Within r2SCAN+U, Ag2CuFeO4 (space group C2/m) is found to have a highest magnetic moment on any atom of 3.78 μ_B, a magnetization of 0.07 T, a magnitude of the spin polarisation P at the Fermi energy of 56 % and an energy by which FM order is favored over the best competing order of -14 meV per magnetic atom.
Within r2SCAN, RuRbS2 (space group C2/c) is found to have a highest magnetic moment on any atom of 0.79 μ_B, a magnetization of 0.00 T and an energy by which FM order is favored over the best competing order of -24 meV per magnetic atom.
Zn3Ni13 (space group Amm2) was studied in r2SCAN, where its highest magnetic moment on any atom equals 0.78 μ_B, its magnetization equals 0.48 T, its magnitude of the spin polarisation P at the Fermi energy equals 67 % and its energy by which FM order is favored over the best competing order equals 49 meV per magnetic atom.
Ga9Co4Ti11 (space group Cmmm) was studied in r2SCAN (remark: the magnetic order is undecided), where its highest magnetic moment on any atom equals 0.88 μ_B, its magnetization equals 0.05 T, its magnitude of the spin polarisation P at the Fermi energy equals 20 % and its energy by which FM order is favored over the best competing order equals -20 meV per magnetic atom.